Calculated properties

According to r²SCAN, the Gd-Ni-Al compound GdNi4Al (Cmmm) has a calculated density of 8.31 g cm⁻³, a formation energy with respect to competing phases of -25 meV per atom, an energy of cohesion of 4.84 eV per atom and a D(EF) of 0.44 per eV per atom.
At the r²SCAN level, YAl3C3 (P63/mmc) shows a calculated density of 3.91 g cm⁻³, a formation energy with respect to competing phases of -79 meV per atom and an energy of cohesion of 5.82 eV per atom.
According to r²SCAN, Ho3TaO7 (C2221) has a calculated density of 9.06 g cm⁻³ and a formation energy with respect to competing phases of -6 meV per atom.
According to r²SCAN, cesium calcium chloride (Cs2CaCl4) (I4/mmm) has a calculated density of 2.97 g cm⁻³, a formation energy with respect to competing phases of 0 meV per atom and an energy of cohesion of 3.76 eV per atom.